First-principles data

FeRuBi2O6 (P4/mmm), at p = 10 GPa; PBEsol; magnetic moment per atom: 0.51 μB per atom
TiMo2S6 (P-31m), fixed Hf2TiS6 cell; rev-vdW-DF2; magnetic moment per atom: 0.03 μB per atom
SnMnLi2Se4 (I-4); r²SCAN; magnetic moment per atom: 0.00 μB per atom
Co2Mg (Fd-3m), moments aligned ↑↑↓↓; PBEsol; magnetic moment per atom: 0.00 μB per atom
CoFeMn2C4 (I-4), fixed Mn2FeCoN4 cell; r²SCAN; magnetic moment per atom: 0.18 μB per atom
ordered MnSe0.5Te0.5 (Pmmn), (001) in-plane biaxial strain of +2%; r²SCAN (remark: not the ground state); magnetic moment per atom: 2.50 μB per atom
Li4IrO4 (I4/m); LDA (remark: not the ground state); magnetic moment per atom: 0.30 μB per atom
In2Mn2LaB (P4/mmm), fixed LaRu2In2B cell; BEEF-vdW; magnetic moment per atom: 0.77 μB per atom